* (1 1 0) PbSr<sub>3</sub>Te<sub>4</sub> surface (space group No. 123), 9.8 Å thick layer: r²SCAN+rVV10 E<sub>vac</sub> − E<sub>VBM</sub> 4.65 eV
* Ru<sub>2</sub>Ge<sub>3</sub> (space group No. 139): DFT-LDA net spin moment 0.12 μB per atom
* (11-20) VTiZr<sub>2</sub>C<sub>4</sub> surface (space group No. 160), 7.9 Å thick layer: r²SCAN work function φ 3.52 eV
* BiZr<sub>6</sub>Sb (space group No. 200), substitutional Sn impurity at the Sb site, substitution level 1/8: GGA-PBEsol density of electronic states g(E) within roughly 0.4 eV on either side of the Fermi level 1.314 states/eV per atom
* SnPbS<sub>2</sub> (space group No. 12): r²SCAN enthalpy of formation -0.55 eV per atom
* CoCr<sub>2</sub>B<sub>2</sub> (space group No. 127): HSE (remark: doubtful: it includes the strain energy of another functional's geometry) enthalpy of formation -0.16 eV per atom
* Ag12SnSb3 (space group Fmm2): GGA-PBEsol atomic volume 18.5 Å^3/atom
* (1 0 0) Cu<sub>4</sub>Mg<sub>2</sub>Ca surface (space group No. 139), 6.6 Å thick layer: GGA-PBEsol (remark: doubtful) density of electronic states g(E) within roughly 0.2 eV on either side of the Fermi level 0.499 states/eV per atom
* Al<sub>6</sub>Rh<sub>2</sub>CoRu<sub>3</sub> (space group No. 65), substitutional Pt impurity at the Co site, substitution level 1/4: AM05 (remark: doubtful: it includes the strain energy of another functional's geometry) substitution energy E<sub>sub</sub> -1.27 eV
* (1 1 0) PdRh<sub>8</sub> surface (space group No. 139), 11.4 Å thick layer: r²SCAN density of electronic states g(E) within roughly 0.2 eV on either side of the Fermi level 1.530 states/eV per atom
* (1 0 0) AlTiZrSc surface (space group No. 129), 6.2 Å thick layer: MS1 density of electronic states g(E) within roughly 0.2 eV on either side of the Fermi level 1.434 states/eV per atom
* (1 1 0) ZrScSe surface (space group No. 129), 10.7 Å thick layer: r²SCAN mean nearest-neighbour distance 2.713 Å, slab thickness between the outermost nuclei 8.527 Å, minimum interatomic distance 2.637 Å